First-principles data

According to HSE06-D3(BJ)//r2SCAN+rVV10, the etch step (*Si)3SiF + H2O(g) → (*Si)3Si(OH) + HF(g) (H2O replacing F) on Si(111) with a monolayer of F (one on each outermost Si atom) (1.15 nm² surface cell) (remark: r2SCAN+rVV10 missed its lab check on barriers) has an E(TS) − E(adsorbed reactants) of 0.94 eV, a transition-state energy relative to the separated reactants of 0.76 eV, a reverse barrier from the adsorbed products of 0.71 eV and an overall energy barrier (largest increase from any state to a subsequent one, including desorption) of 0.94 eV.
According to rev-vdW-DF2//r2SCAN+rVV10, the reaction O-WCl4* + H2O → O-WCl3(OH)* + HCl (co-reactant's ligand exchange; following O-H* + WCl5 → O-WCl4* + HCl; the grafted W is bonded to one O and one OH of the surface) on α-cristobalite SiO2(101) surface with a single-silanol density of 4.9 nm⁻² (1.63 nm² surface cell) (remark: r2SCAN+rVV10 missed its lab check on barriers; the saddle may be that of another motion) has a surface reaction barrier from the adsorbed reactant, E_act of 1.04 eV, a transition-state energy relative to the separated reactants of -0.19 eV, a reverse barrier from the adsorbed products of 0.01 eV and an overall energy barrier including desorption (largest rise from any state to a later one) of 1.41 eV.